First-principles data

- TiTaNi6 in P-6m2: r2SCAN meta-GGA formation energy from the elements -0.39 eV/atom
- ordered InAs0.5P0.5 in P-4m2: r2SCAN meta-GGA formation energy from the elements -0.38 eV/atom
- Bi8Te3 in R-3m: r²SCAN+D4 formation energy from the elements -0.12 eV/atom
- Cu2GaAlS4 in I-4: HSE06 hybrid DFT formation energy from the elements -0.86 eV/atom
- Hg4TeSe2S in I-42m: r²SCAN+rVV10 formation energy from the elements -0.20 eV/atom
- Bi3SeS3 in P21/m: r²SCAN+rVV10 formation energy from the elements -0.31 eV/atom
- Sr2SF2 in P-3m1: r2SCAN meta-GGA formation energy from the elements -3.50 eV/atom
- Hf8BC7 in Fm-3m, without spin polarization: r2SCAN meta-GGA formation energy from the elements -1.01 eV/atom
- Ba3AlO5 in I4/mcm: r2SCAN meta-GGA formation energy from the elements -2.85 eV/atom
- PrNiSb in P63/mmc: r2SCAN meta-GGA formation energy from the elements -0.92 eV/atom
- Sr2Ca(PO4)2 in R-3m: r2SCAN meta-GGA formation energy from the elements -3.15 eV/atom
- EuZnSn3 in I4mm: r²SCAN+rVV10 formation energy from the elements -0.30 eV/atom
- Zr2V4H in Cm, without spin polarization: r2SCAN meta-GGA formation energy from the elements -0.06 eV/atom
- LiScCr2O8 in C2/m: r²SCAN+U formation energy from the elements -2.26 eV/atom
- monazite-type YPO4: HSE06 hybrid DFT formation energy from the elements -3.14 eV/atom
- YBO3 in Cmcm: r²SCAN+rVV10 formation energy from the elements -3.42 eV/atom